Calculated properties

GFN1-xTB (tight binding) run on tetragonal Ti4TaC4 (I4/m) finished: elastic constant C44 = 109.3 GPa, Poisson's ratio from the Hill-averaged bulk and shear moduli = 0.273, longitudinal sound velocity vl (polycrystalline) = 7.471 km/s, transverse sound velocity vt of the polycrystalline aggregate = 4.178 km/s, Debye temperature from elastic constants = 638.7 K
GGA-PBEsol run on cubic BaSc2Mg (Fm-3m) finished: elastic constant C44 = 27.28 GPa, polarization-averaged intraband plasma energy = 2.438 eV, directionally averaged resistivity–mean free path product = 16.96 10⁻¹⁶ Ω m², Poisson's ratio from the Hill-averaged bulk and shear moduli = 0.338
PET-OMat-S (machine-learned potential) run on tetragonal CoAgSn4 (P4/mmm) finished: elastic constant C44 = 13.54 GPa, Poisson's ratio from the Hill-averaged bulk and shear moduli = 0.351, longitudinal sound velocity vl (polycrystalline) = 3.158 km/s, transverse sound velocity vt of the polycrystalline aggregate = 1.512 km/s, Debye temperature from elastic constants = 177.6 K
MACE-MPA-0 (machine-learned potential) run on tetragonal Rh4Pt (I4/m) finished: elastic constant C44 = 166.6 GPa, Poisson's ratio from the Hill-averaged bulk and shear moduli = 0.294, longitudinal sound velocity vl (polycrystalline) = 5.705 km/s, transverse sound velocity vt of the polycrystalline aggregate = 3.079 km/s, Debye temperature from elastic constants = 420.7 K
PET-OMat-S (machine-learned potential) run on trigonal MgPd3Cu2 (P-3m1) finished: elastic constant C44 = 39.98 GPa, Poisson's ratio from the Hill-averaged bulk and shear moduli = 0.343, longitudinal sound velocity vl (polycrystalline) = 4.582 km/s, transverse sound velocity vt of the polycrystalline aggregate = 2.243 km/s, Debye temperature from elastic constants = 309.3 K
PET-OMat-S (machine-learned potential) run on Ga8PAs6Sb (R3m) finished: elastic constant C44 = 33.04 GPa, Poisson's ratio from the Hill-averaged bulk and shear moduli = 0.237, Vickers hardness (empirical model) = 5.564 GPa, longitudinal sound velocity vl (polycrystalline) = 4.636 km/s, transverse sound velocity vt of the polycrystalline aggregate = 2.720 km/s, Debye temperature from elastic constants = 310.5 K
PET-MAD-S 1.6 (machine-learned potential) run on tetragonal Sc6AgAuIn4 (I4/mmm) finished: elastic constant C44 = 48.83 GPa, Poisson's ratio from the Hill-averaged bulk and shear moduli = 0.310, longitudinal sound velocity vl (polycrystalline) = 4.077 km/s, transverse sound velocity vt of the polycrystalline aggregate = 2.140 km/s, Debye temperature from elastic constants = 256.4 K
PET-MAD-S 1.6 (machine-learned potential) run on hexagonal CsScTe2 (P63/mmc) finished: elastic constant C44 = 21.37 GPa, Poisson's ratio from the Hill-averaged bulk and shear moduli = 0.236, longitudinal sound velocity vl (polycrystalline) = 3.418 km/s, transverse sound velocity vt of the polycrystalline aggregate = 2.008 km/s, Debye temperature from elastic constants = 200.6 K
r²SCAN run on cubic PtGaGe (F-43m) finished: elastic constant C44 = 25.10 GPa, Poisson's ratio from the Hill-averaged bulk and shear moduli = 0.420, longitudinal sound velocity vl (polycrystalline) = 3.923 km/s, transverse sound velocity vt of the polycrystalline aggregate = 1.458 km/s, Debye temperature from elastic constants = 188.9 K
PET-OMAD-S (machine-learned potential) run on scheelite SrWO4 (I41/a) finished: elastic constant C44 = 29.90 GPa, Poisson's ratio from the Hill-averaged bulk and shear moduli = 0.310, longitudinal sound velocity vl (polycrystalline) = 4.130 km/s, transverse sound velocity vt of the polycrystalline aggregate = 2.166 km/s, Debye temperature from elastic constants = 296.3 K
PET-MAD-S 1.6 (machine-learned potential) run on rhombohedral ordered InP0.4As0.6 (R3m) finished: elastic constant C44 = 22.70 GPa, Poisson's ratio from the Hill-averaged bulk and shear moduli = 0.309, Vickers hardness (empirical model) = 3.928 GPa, longitudinal sound velocity vl (polycrystalline) = 4.238 km/s, transverse sound velocity vt of the polycrystalline aggregate = 2.229 km/s, Debye temperature from elastic constants = 246.5 K
PET-MAD-S 1.6 (machine-learned potential) run on tetragonal MgAg2GeO4 (I-4) (remark: doubtful: the cell is unstable against strain in DFT) finished: elastic constant C44 = 10.76 GPa, Poisson's ratio from the Hill-averaged bulk and shear moduli = 0.428, longitudinal sound velocity vl (polycrystalline) = 4.617 km/s, transverse sound velocity vt of the polycrystalline aggregate = 1.636 km/s, Debye temperature from elastic constants = 230.9 K
PET-OMat-S (machine-learned potential) run on tetragonal RuAsO4 (I41md) finished: elastic constant C44 = 110.2 GPa, Poisson's ratio from the Hill-averaged bulk and shear moduli = 0.225, longitudinal sound velocity vl (polycrystalline) = 6.778 km/s, transverse sound velocity vt of the polycrystalline aggregate = 4.040 km/s, Debye temperature from elastic constants = 606.1 K
PET-OMat-S (machine-learned potential) run on tetragonal Ag3Co (I4/mmm) (remark: not the ground state) finished: elastic constant C44 = 40.66 GPa, Poisson's ratio from the Hill-averaged bulk and shear moduli = 0.375, longitudinal sound velocity vl (polycrystalline) = 3.661 km/s, transverse sound velocity vt of the polycrystalline aggregate = 1.635 km/s, Debye temperature from elastic constants = 216.5 K
GFN1-xTB (tight binding) run on rhombohedral In2GaAl2P5 (R3m) finished: elastic constant C44 = 27.52 GPa, Poisson's ratio from the Hill-averaged bulk and shear moduli = 0.304, Vickers hardness (empirical model) = 4.754 GPa, longitudinal sound velocity vl (polycrystalline) = 5.576 km/s, transverse sound velocity vt of the polycrystalline aggregate = 2.959 km/s, Debye temperature from elastic constants = 343.9 K
SevenNet-l3i5 (machine-learned potential) run on tetragonal TaAl2Cu (P4/mmm) finished: elastic constant C44 = 53.40 GPa, Poisson's ratio from the Hill-averaged bulk and shear moduli = 0.348, longitudinal sound velocity vl (polycrystalline) = 5.081 km/s, transverse sound velocity vt of the polycrystalline aggregate = 2.455 km/s, Debye temperature from elastic constants = 334.2 K
PET-OMAD-S (machine-learned potential) run on Nb2W3C2N3 (P3m1) finished: elastic constant C44 = 177.9 GPa, Poisson's ratio from the Hill-averaged bulk and shear moduli = 0.261, longitudinal sound velocity vl (polycrystalline) = 6.781 km/s, transverse sound velocity vt of the polycrystalline aggregate = 3.854 km/s, Debye temperature from elastic constants = 583.4 K
PET-OMat-S (machine-learned potential) run on tetragonal MgNi2AuN (P4/mmm) finished: elastic constant C44 = 37.61 GPa, Poisson's ratio from the Hill-averaged bulk and shear moduli = 0.341, longitudinal sound velocity vl (polycrystalline) = 4.775 km/s, transverse sound velocity vt of the polycrystalline aggregate = 2.346 km/s, Debye temperature from elastic constants = 339.6 K
GGA-PBEsol run on SnSi2Ge3 (I-4m2) finished: elastic constant C44 = 55.24 GPa, Poisson's ratio from the Hill-averaged bulk and shear moduli = 0.229, Vickers hardness (empirical model) = 6.977 GPa, longitudinal sound velocity vl (polycrystalline) = 5.327 km/s, transverse sound velocity vt of the polycrystalline aggregate = 3.159 km/s, Debye temperature from elastic constants = 363.8 K
SevenNet-0 (machine-learned potential) run on AgNaSn2I6 (R3) finished: elastic constant C44 = 4.72 GPa, Poisson's ratio from the Hill-averaged bulk and shear moduli = 0.328, longitudinal sound velocity vl (polycrystalline) = 1.879 km/s, transverse sound velocity vt of the polycrystalline aggregate = 0.951 km/s, Debye temperature from elastic constants = 92.39 K
PET-OMat-S (machine-learned potential) run on Ge3Si11 (R3m) finished: elastic constant C44 = 51.40 GPa, Poisson's ratio from the Hill-averaged bulk and shear moduli = 0.214, Vickers hardness (empirical model) = 8.653 GPa, longitudinal sound velocity vl (polycrystalline) = 7.277 km/s, transverse sound velocity vt of the polycrystalline aggregate = 4.391 km/s, Debye temperature from elastic constants = 523.7 K
EAM (force field) run on tetragonal PtCu2Al (I-4m2) finished: elastic constant C44 = 60.90 GPa, Poisson's ratio from the Hill-averaged bulk and shear moduli = 0.370, longitudinal sound velocity vl (polycrystalline) = 3.999 km/s, transverse sound velocity vt of the polycrystalline aggregate = 1.816 km/s, Debye temperature from elastic constants = 258.3 K
MACE-MPA-0 (machine-learned potential) run on tetragonal CaAgPO4 (I-4) finished: elastic constant C44 = 10.41 GPa, Poisson's ratio from the Hill-averaged bulk and shear moduli = 0.403, longitudinal sound velocity vl (polycrystalline) = 4.567 km/s, transverse sound velocity vt of the polycrystalline aggregate = 1.842 km/s, Debye temperature from elastic constants = 240.0 K
GGA-PBEsol run on Au3VTe4 (P-43m) finished: elastic constant C44 = 13.61 GPa, Poisson's ratio from the Hill-averaged bulk and shear moduli = 0.288, longitudinal sound velocity vl (polycrystalline) = 2.406 km/s, transverse sound velocity vt of the polycrystalline aggregate = 1.312 km/s, Debye temperature from elastic constants = 141.3 K
GGA-PBEsol run on rhombohedral Ag2TlBiCl6 (R3) finished: elastic constant C44 = 4.53 GPa, Poisson's ratio from the Hill-averaged bulk and shear moduli = 0.431, longitudinal sound velocity vl (polycrystalline) = 2.615 km/s, transverse sound velocity vt of the polycrystalline aggregate = 0.912 km/s, Debye temperature from elastic constants = 102.7 K
PET-OMat-S (machine-learned potential) run on tetragonal MgPt2In (I4/mmm) finished: elastic constant C44 = 67.91 GPa, Poisson's ratio from the Hill-averaged bulk and shear moduli = 0.330, longitudinal sound velocity vl (polycrystalline) = 3.966 km/s, transverse sound velocity vt of the polycrystalline aggregate = 1.999 km/s, Debye temperature from elastic constants = 259.8 K
MACE-MPA-0 (machine-learned potential) run on Pb3SnTi2O9 (P4mm) finished: elastic constant C44 = 24.03 GPa, Poisson's ratio from the Hill-averaged bulk and shear moduli = 0.292, longitudinal sound velocity vl (polycrystalline) = 3.924 km/s, transverse sound velocity vt of the polycrystalline aggregate = 2.128 km/s, Debye temperature from elastic constants = 288.9 K
PET-OMat-S (machine-learned potential) run on tetragonal Rh2MgIn (P4/mmm) finished: elastic constant C44 = 78.07 GPa, Poisson's ratio from the Hill-averaged bulk and shear moduli = 0.274, longitudinal sound velocity vl (polycrystalline) = 4.981 km/s, transverse sound velocity vt of the polycrystalline aggregate = 2.779 km/s, Debye temperature from elastic constants = 364.9 K
PET-OMat-S (machine-learned potential) run on In4AlAs4Sb (R3m) finished: elastic constant C44 = 21.31 GPa, Poisson's ratio from the Hill-averaged bulk and shear moduli = 0.283, Vickers hardness (empirical model) = 3.590 GPa, longitudinal sound velocity vl (polycrystalline) = 3.930 km/s, transverse sound velocity vt of the polycrystalline aggregate = 2.163 km/s, Debye temperature from elastic constants = 231.9 K
PET-OMat-S (machine-learned potential) run on MgNb2Ni3 (P4/mmm) finished: elastic constant C44 = 88.71 GPa, Poisson's ratio from the Hill-averaged bulk and shear moduli = 0.322, longitudinal sound velocity vl (polycrystalline) = 5.313 km/s, transverse sound velocity vt of the polycrystalline aggregate = 2.724 km/s, Debye temperature from elastic constants = 374.9 K
PET-OMat-S (machine-learned potential) run on rhombohedral CdHg3ZnS5 (R3m) finished: elastic constant C44 = 16.32 GPa, Poisson's ratio from the Hill-averaged bulk and shear moduli = 0.347, longitudinal sound velocity vl (polycrystalline) = 3.540 km/s, transverse sound velocity vt of the polycrystalline aggregate = 1.715 km/s, Debye temperature from elastic constants = 195.2 K
PET-MAD-S 1.6 (machine-learned potential) run on rhombohedral Ga2AsTe (R-3m) finished: elastic constant C44 = 36.40 GPa, Poisson's ratio from the Hill-averaged bulk and shear moduli = 0.271, longitudinal sound velocity vl (polycrystalline) = 4.125 km/s, transverse sound velocity vt of the polycrystalline aggregate = 2.310 km/s, Debye temperature from elastic constants = 274.7 K